Computed values

| Formula | Symmetry | System | Functional | Remark | Result |
|---|---|---|---|---|---|
| reaction TaCp(CO)4* + H* → Ta(CO)4* + CpH* on N-terminated ε-TaN(10-11) | - | - | harmonic transition-state theory on optB88-vdW//rev-vdW-DF2 | the same calculation in rev-vdW-DF2 missed its lab check on barriers; only an estimate, as no saddle converged | log10 of the forward reaction rate per site in s⁻¹ at unit coverages and 200 °C 5.2; log10 of the forward reaction rate per site in s⁻¹ at unit coverages and 300 °C 6.8; log10 of the forward reaction rate per site in s⁻¹ at unit coverages and 400 °C 8.0; log10 of the backward rate constant in site⁻¹ s⁻¹ at 300 °C and unit coverages -3.1 |
| cubic InP | F-43m, cubic | Na_In defect, spin state with total moment 0 μB for defect charge 0 and 1 μB for defect charge -1 | HISS | the spin is unsure; from an extrapolated curve; such values missed their lab check | ΔE_rel at q = 0, initial geometry q = -1 1.43 eV |
| 4H-SiC | - | (C_i + Ti_Si) complex, 4H polytype, charge +1, spin 1/2, on the quasi-cubic site of Si, about Cs symmetry, nucleus: Ti with 6 C at 1.98 to 2.59 Å, part of the defect, 2.31 Å from the atom with the most spin | PBEsol on HSE06 geometries | this charge is never the stable one | net unpaired spin inside the atomic Voronoi polyhedron 0.275 electrons |
| reaction Ru(C2H5)Cp(CO)2* + H* → Ru(C2H5)(CO)2* + CpH* on Ru(10-15) precovered with 11.8 H per nm² | - | supercell area of 1.69 nm² | r2SCAN+rVV10//rev-vdW-DF2 | the same calculation in rev-vdW-DF2 missed its lab check on clean surfaces' barriers; only an estimate, as no saddle converged | E_act vs. separately adsorbed reactants 2.88 eV |
| wurtzite ZnO | P63mc, hexagonal | (V_O + S_O) complex, total spin moment of 0 μB in the +2 charge state and 1 μB in the +1 charge state, with a metastable structure in the +1 charge state | HSE06 | one charge is never the lowest (negative U); from an extrapolated curve; such values missed their lab check | ΔE_rel at q = +1, initial geometry q = +2 1.12 eV; Huang–Rhys factor in charge state +1, starting from the geometry of charge state +2 63 |
| transition state of the gas-phase oxidative addition Pt(acac)2 + CH3OH → PtH(CH3O)(acac)2 | - | singlet path; acac: acetylacetonate | ωB97X-D3(BJ) | - | breaking O–H bond length 1.38 Å; O–H Mayer BO (bond being broken) 0.34; incipient Pt–O bond distance 2.02 Å; Mayer bond order of the forming Pt-O bond 0.62; incipient Pt–H bond distance 1.60 Å; Mayer bond order of the forming Pt-H bond 0.64 |
| α-cristobalite SiO2(101) surface with 4.9 single silanol groups per nm² | - | band of the O-H stretch of hydrogen-bonded OH bonded to Si (the higher in wavenumber of 2 such; one mode per cell) at the reacting site before the step Zr-O-H* + HfCl4 → Zr-O-HfCl3* + HCl (earlier: ZrCl4 binds at O-H and loses Cl as HCl, then H2O replaces the grafted group's Cl with OH, releasing HCl (three times)), 1.6 nm² surface cell | rev-vdW-DF2 | - | average length of the bonds undergoing the stretching vibration 0.994 Å |
| W | Im-3m, cubic | La_W defect | r2SCAN | not checked against measurements; may not be converged with the cell's size | heat of solution of La from bulk lanthanum 4.51 eV |
| bimolecular gas-phase addition step HCOOH + WO2Cl2 → WO(HCOO)(OH)Cl2 | - | - | PBE0-D3(BJ)//ωB97X-D3(BJ) | not checked against measurements; part of the path wasn't followed, so the barrier may be higher | enthalpy of the singlet transition state for step 2 of 2 relative to the separated reactants at 298 K -36.2 kJ mol⁻¹ |
| NiCl2(10-14) | - | reaction Ni* + 2 Cl* + Hacnac(g) → Ni vacancy + NiCl(acnac)(g) + HCl(g) (acnac = 4-iminopent-2-en-2-olate) at a top Ni atom (originally bonded to 5 Cl), 1.44 nm² supercell | r2SCAN+rVV10 | this method missed its lab check on which materials etch; another spin state is close in energy | energy change of the overall reaction per etched atom 3.01 eV |
| amorphous In-Zn oxide (In:Zn = 1:2) | - | Zn atom (neighbours O at 1.88, 1.98 and 2.08 Å; H at 1.60 Å; nearest metal Zn at 2.58 Å; 1.6 Å from the defect) at interstitial H (charge -1; as H on metal; nearest metals Zn at 1.6 Å, Zn at 1.7 Å, Zn at 3.2 Å, Zn at 3.2 Å and Zn at 3.2 Å) | HSE06 ΔSCF on r2SCAN geometries | not checked against measurements; a learned potential made the glass; usually not the lowest form at this charge; without the cell's charged background, about 0.2 eV higher per unit of positive charge | zinc 2p core-level binding energy minus its mean value in the film without defects 0.14 eV |
| cubic Y2O3 | - | (Hf_Y + Ge_Y) complex, charge -2, on the Y site with 6 O at 2.28 Å and the Y site with 6 O at 2.25 to 2.33 Å, atom: Hf with 6 O at 1.97 to 2.22 Å, part of the defect | PBEsol ΔSCF on r2SCAN geometries | such values missed their lab check, which had only other elements; the frozen core may make Hf's shifts 10 to 20% too large; less sure, as charge may have moved towards the hole | Hf 4f core-level binding energy shift relative to substitutional Hf on the Y site in charge state +1 -1.24 eV |